{"compound": "FeAmO3", "space_group": "Pnma", "method": "r2SCAN+U", "sizes of spin moments (with spin-orbit coupling, Fe) [μB]": 3.91, "sizes of spin moments (with spin-orbit coupling, Am) [μB]": 5.24, "net spin moment (with spin-orbit coupling) [μB per formula unit]": 5.83}